Computed values

With LDA on r²SCAN+rVV10 geometries, we obtain for a substrate-free HfO$_2$ film 16 cation layers thick, cut parallel to the (100) plane of the tetragonal P42/nmc crystal (indexed on a 3.6 × 3.6 × 5.2 Å cell, bare) (remark: not checked against measurements) a surface energy (mean of both faces) of 1.6 J/m2, an energy relative to the bulk monoclinic (P21/c) phase of 342.2 meV per cation, an energy of the crystal that it was cut from relative to the bulk monoclinic (P21/c) phase of 114.6 meV per cation and a magnitude of the difference between its faces' vacuum levels of 0.00 eV.
Calculations on an unsupported (-101) nanosheet comprising 8 cationic layers of m-Hf$_{0.5}$Zr$_{0.5}$O$_2$ (P21/c) (Hf and Zr in alternate planes, with 1 × (3 O replaced by 2 N) on each face per 35 Å² cell) with PBEsol on r²SCAN+rVV10 geometries (remark: not checked against measurements) yield a surface energy (mean of both faces, relative to the crystal and free NH3 and H2O at 0 K) of 3.2 J/m2, an energy relative to the bulk monoclinic (P21/c) phase and free NH3 and H2O at 0 K of 888.4 meV per cation, an energy change from the bare film (per 3 O replaced by 2 N, taking up NH3 and giving off H2O, negative if favorable) of 4.039 eV and a magnitude of the difference between its faces' vacuum levels of 0.01 eV.